DFT results

At the RPBE level, BrIrTe [P6_3mc] (compare: mixture) shows a GGA-RPBE atomic volume of 35.47 Å3/atom and a ΔE_f (RPBE) of -0.227 eV per atom.
According to r2SCAN+U, F11Mn4 [P-1] has a net magnetic moment μ of 0.00 Bohr magnetons per atom.
At the r²SCAN level, AgAsEu [P6_3/mmc] shows a bulk modulus K of 59 GPa.
At the r²SCAN level, HgMn2Sb2 [I4/mmm] shows a net magnetic moment μ of 0.00 Bohr magnetons per atom.